When Ni$_{4}$Zr$_{3}$Si$_{3}$Ge in #44 is calculated with r²SCAN, the density of states within about 0.4 eV of the Fermi level is 0.376 states/eV per atom and the energy of mixing from Zr3Ni4Ge4 and Zr3Ni4Si4 in the Immm structure is -13.13 meV/atom.

When Co$_{4}$Rh$_{3}$Ru$_{5}$Mo$_{4}$ in #42 is calculated with HSE, the density of states within about 0.4 eV of the Fermi level is 0.463 states/eV per atom and the energy of mixing from MoRu2Co and MoRh2Co in the Pmm2 structure is 58.53 meV/atom.

When lead substituting for copper in CuO in #131 (with 5% lead) is calculated with GGA-PBEsol, the density of states within about 0.4 eV of the Fermi level is 0.531 states/eV per atom.

We ran r²SCAN on a neutral gold-on-silicon antisite (3-fold site) in Au$_{2}$Y$_{2}$Si$_{3}$ in #11 (supercell size: 28 atoms) and found that its density of states within about 0.4 eV of the Fermi level is 0.264 states/eV per atom.